First-principles data

With r2SCAN meta-GGA, we obtain for an O atom (bonded to 1 In, 1 Ga and 1 Zn; 3.46 Å from the defect) at interstitial H (charge -1; as H on metal; nearest metals Zn at 1.6 Å, Zn at 1.7 Å, Ga at 2.7 Å, In at 2.9 Å and In at 3.3 Å) in InGaZnO4 (amorphous, quench rate = 3 K/ps) (remark: not checked against measurements; a learned potential made the glass; usually not the lowest form at this charge; without the cell's charged background, about 0.2 eV higher per unit of positive charge; with the core hole its sign may differ) an initial-state O 1s binding energy relative to the average for oxygen in the defect-free film of -0.29 eV and an initial-state ΔBE(O 1s) vs. the same atom without the defect of -0.05 eV.

Calculations on an O atom (bonded to 1 Ga and 3 Zn; 2.67 Å from the defect) at interstitial H (charge -1; as H on metal; nearest metals Zn at 1.7 Å, Zn at 1.8 Å, Zn at 2.2 Å, Zn at 2.7 Å and Zn at 2.9 Å) in amorphous oxide with a metal composition of In:Ga:Zn = 1:1:4 with r2SCAN meta-GGA (remark: not checked against measurements; a learned potential made the glass; usually not the lowest form at this charge; without the cell's charged background, about 0.2 eV higher per unit of positive charge; with the core hole its sign may differ) yield an initial-state O 1s binding energy relative to the average for oxygen in the defect-free film of -0.34 eV and an initial-state ΔBE(O 1s) vs. the same atom without the defect of -0.11 eV.